With r2SCAN, we obtain for La3Ni2In3 (space group C2/m) a states at the Fermi level per eV per atom of its element (La 5d) of 0.74, a states at the Fermi level per eV per atom of its element (La 4f) of 0.068, a states at the Fermi level per eV per atom of its element (Ni 3d) of 0.44, a states at the Fermi level per eV per atom of its element (In 5s) of 0.028 and a states at the Fermi level per eV per atom of its element (In 5p) of 0.35.
Calculations on BaCa2Zn2 (space group P21/m) with r2SCAN yield a calculated band gap of 0.00 eV.
With r2SCAN, we obtain for In2Ga (space group I4/mcm) a unscreened plasma energy of free electrons of 8.71 eV, a least unscreened plasma energy over polarisations of 8.62 eV, a lowest plasmon of 11.69 eV, a plasmonic quality −ε1/ε2 at 633 nm of 2.1, a sunlight absorbed by an opaque piece of 12 % and a daylight through a 10 nm film of 12 %.
Calculations on InGa2Sn2 (space group P4/mbm) with r2SCAN yield an interband ε2 (3 eV) of 7.8 and an interband ε2 (5 eV) of 1.7.
With r2SCAN, we obtain for tau7-Fe2Al3Si3 an interband ε2 (3 eV) of 20 and an interband ε2 (5 eV) of 21.
Calculations on C14 Laves phase SmRe2 with r2SCAN yield a bulk modulus of 203 GPa.
Calculations on Y2Pd5Au (space group Pbam) with r2SCAN yield a mean Bader charge (Y) of 1.74 e, a mean Bader charge (Pd) of -0.56 e and a mean Bader charge (Au) of -0.69 e.
Calculations on Dy5Tc2O12 (space group C2/m) with r2SCAN yield a formation energy of -3.21 eV per atom.
With r2SCAN, we obtain for LaZr2Si4 (space group Immm) a states at the Fermi level of 0.39 per eV per atom.
With r2SCAN, we obtain for BaZn2SnGe (space group I4mm) a states at the Fermi level per eV per atom of its element (Ba 5d) of 0.14, a states at the Fermi level per eV per atom of its element (Zn 3d) of 0.006, a states at the Fermi level per eV per atom of its element (Sn 5s) of 0.014, a states at the Fermi level per eV per atom of its element (Sn 5p) of 0.25, a states at the Fermi level per eV per atom of its element (Ge 4s) of 0.016 and a states at the Fermi level per eV per atom of its element (Ge 4p) of 0.21.
With r2SCAN, we obtain for Ca2Ni4RhGe3 (space group P-4m2) an elastic constant (C11) of 163 GPa, an elastic constant (C12) of 64.2 GPa, an elastic constant (C13) of 107 GPa, an elastic constant (C33) of 168 GPa, an elastic constant (C44) of 48.4 GPa and an elastic constant (C66) of 31.5 GPa.
With r2SCAN, we obtain for ScMg2Ag (space group I4/mmm) a states at the Fermi level per eV per atom of its element (Sc 3d) of 1.30 and a states at the Fermi level per eV per atom of its element (Ag 4d) of 0.045.
With r2SCAN, we obtain for NbVS2 (space group Pnma) a plasma frequency of 1.17 eV, a rms Fermi velocity of 2.20 ×10⁵ m/s, a resistivity times mean free path of 86.4 ×10⁻¹⁶ Ω m², a lowest plasma frequency of 0.50 eV, a highest plasma frequency of 1.54 eV and a resistivity times mean free path along best axis of 60.8 ×10⁻¹⁶ Ω m².
Calculations on BaSr3Au4 (space group Im-3m) with r2SCAN yield a states at the Fermi level of 0.69 per eV per atom.
With HSE06, we obtain for RhIrSb6 (space group C2/m) a calculated least direct gap of 0.22 eV, a calculated band gap with spin-orbit coupling of 0.23 eV and a calculated least direct gap with spin-orbit coupling of 0.23 eV.
With r2SCAN+rVV10, we obtain for C4H6N4O (space group P21/c) a calculated least direct gap of 3.88 eV.
With r2SCAN, we obtain for Y3Mg3CuAuAl (space group P-6) a field gradient Vzz (Cu) of 1.23 ×10²¹ V/m², a field gradient's asymmetry (Cu) of 0.00, a quadrupole coupling size (Cu) of 6.55 MHz, a highest NQR line (Cu) of 3.28 MHz, a field gradient Vzz (Al) of 1.24 ×10²¹ V/m² and a field gradient's asymmetry (Al) of 0.00.
Calculations on C8H11NO7 (space group P-1) with r2SCAN + spin-orbit coupling yield a r2SCAN gap with the coupling of 1.97 eV.
With r2SCAN, we obtain for Ca2AgGa6Sn (space group P-4m2) a formation energy of -0.38 eV per atom.
With r2SCAN, we obtain for Sr2Pb2HoCu3O8 (space group P21/c) a bulk over shear modulus of 2.29, a longitudinal sound speed of 4.62 km/s, a transverse sound speed of 2.43 km/s, a mean sound speed of 2.71 km/s, a Debye temperature of 333 K and a minimum lattice thermal conductivity of 0.90 W/(m K).
With r2SCAN, we obtain for Y5NiRu4 (space group P4/mmm) a formation energy of -0.32 eV per atom.
Calculations on Th2(BO4)(PO4) (space group P21/c) with r2SCAN yield a bulk over shear modulus of 2.43, a longitudinal sound speed of 5.46 km/s, a transverse sound speed of 2.82 km/s, a mean sound speed of 3.15 km/s, a Debye temperature of 418 K and a minimum lattice thermal conductivity of 1.2 W/(m K).
With r2SCAN, we obtain for La2Co3Si5 (space group Ibam) a net magnetic moment of 0.00 μB per atom.
Calculations on malayaite (CaSnSiO5) with r2SCAN shifted to the HSE06 gap yield a refractive index at 589 nm (at 3° from a) of 1.75, a refractive index at 589 nm (nearly perpendicular to the ab plane) of 1.76 and a refractive index at 589 nm (along b) of 1.79. When it is measured, the refractive index is 1.784 (malayaite, at 589 nm, single value given for biaxial mineral).
With r2SCAN, we obtain for LiRa2AtO6 (space group Fm-3m) a mean electron effective mass of 0.54 electron masses.
Calculations on Sr2Cu7Al12 (space group P-3) with r2SCAN yield a width of hyperbolic range of 0.00 eV and a mean interband ε2 from 800 to 2500 nm of 54.
With r2SCAN, we obtain for Sr2NiCu3As4 (space group P-4m2) a states at the Fermi level of 0.47 per eV per atom.
With r2SCAN+rVV10 shifted to the HSE06 gap, we obtain for CsRbAg2HfSe4 (space group P2) an onset of direct absorption at 1 per μm of 3.17 eV, a calculated onset above band gap of 0.50 eV, an onset of direct absorption at 10 per μm of 3.63 eV, a direct absorption at 589 nm of 0.00 per μm and an efficiency of an ideal solar cell 0.5 μm thick by direct absorption of 2.3 %.
With r2SCAN, we obtain for SrMg2CoGa (space group P4/mmm) a colour CIELAB (L*) of 74, a colour CIELAB (a*) of 6, a colour CIELAB (b*) of -3 and a colour CIELAB (C*) of 7.
With r2SCAN+rVV10 shifted to the HSE06 gap, we obtain for Ba3AlS4Cl (space group Pnma) a refractive index at 589 nm (along a) of 2.16, a refractive index at 589 nm (along b) of 2.18 and a refractive index at 589 nm (along c) of 2.14.
Calculations on LaRh2As (space group Cmcm) with r2SCAN yield a formation energy of -1.01 eV per atom.
Calculations on SrAgInF6 (space group P42nm) with r2SCAN yield a hole mass (in the ab plane) of 3.7 m_e.